Simulation summary

dimerized Si(100) (2×1) fully covered by NH2/H pairs, one per dimer, with the NH2 groups in line along one side of the row, surface Si atom (bonded to N and Si, and to F and N of the adsorbate; 0.4 Å below the adsorbate-free surface's top heavy atom) beside reacted NF3 (split into N (on Si) and 3 × F (on Si)), θ = 0.85 nm⁻² | PBEsol ΔSCF on r2SCAN+rVV10 geometries (remark: other products may be lower) | Si 2p3/2 binding energy (referenced to the vacuum level of the adsorbate-free surface, calibrated to one measured line): 105.67 eV | binding energy offset of the silicon 2p3/2 photoemission peak from the substrate's own peak: 2.28 eV
bare wurtzite ZnO(10-10), Si atom (in H2ISi; bonded to 2 H and I, and to O of the surface) of reacted SiH2I2 (split into H2ISi (on O and Zn) and I (on Zn)), coverage 0.75 per nm² | HSE06 ΔSCF on r2SCAN+rVV10 geometries (remark: its lab check passed, but had no case like this; other products may be lower) | Si 2p3/2 binding energy (referenced to the vacuum level of the adsorbate-free surface, calibrated to one measured line): 107.13 eV
hydroxylated α-Al2O3(1-102), with 4.1 terminal OH and 4.1 bridging OH per nm², Si atom (in Cl3Si; bonded to 3 Cl, and to O of the surface) of reacted SiCl4 (split into Cl3Si (on O) and Cl (on Al)), coverage 0.82 per nm² | r2SCAN ΔSCF on r2SCAN+rVV10 geometries (remark: its lab check passed, but had no case like this; other products may be lower) | Si 2p3/2 binding energy (referenced to the vacuum level of the adsorbate-free surface, calibrated to one measured line): 109.45 eV
zinc-blende ZnS(110) with mixed molecular and dissociated H2S, one per top Zn, one third as SH and H, Si atom (in Cl5Si2; bonded to 3 Cl and Si) of the adsorbed product of the step S-H* + Si2Cl6 → S-Si(SiCl3)Cl2* + HCl (SiCl3 = trichlorosilyl), θ = 0.82 nm⁻² | HSE06 ΔSCF on r2SCAN+rVV10 geometries (remark: its lab check passed, but had no case like this; the surface is metastable, as it has a lower form; the product may have lower forms) | Si 2p3/2 binding energy (referenced to the vacuum level of the adsorbate-free surface, calibrated to one measured line): 107.86 eV